Calculated properties

Q: What does harmonic transition-state theory on optB88-vdW//rev-vdW-DF2 give for the reaction Ru(dmbd)(CO)3* → Ru(dmbd)(CO)2* + CO* on Ru(0001) precovered with 3.8 CO per nm² (1.59 nm² cell, dmbd: 2,3-dimethylbutadiene) (remark: the same calculation in rev-vdW-DF2 missed its lab check on clean surfaces' barriers; may be too fast, as any rise to the separated fragments isn't counted)?
A: The log10 of the probability of reaction per impinging gas molecule at 300 °C, provided the layer does not block it is 0.0.

Task: estimate the harmonic transition-state theory on r²SCAN+rVV10//rev-vdW-DF2 result for the elementary step RhCl(PF3)2* → RhCl(PF3)* + PF3* on Rh(211) at an Al precoverage of 5.6 nm⁻² (slab area 1.78 × 10⁻¹⁴ cm² per cell) (remark: the same calculation in rev-vdW-DF2 missed its lab check on clean surfaces' barriers; the slab's lower magnetic state isn't used; may be too fast, as any rise to the separated fragments isn't counted).
Answer: reactive sticking coefficient at 300 °C (log10) 0.0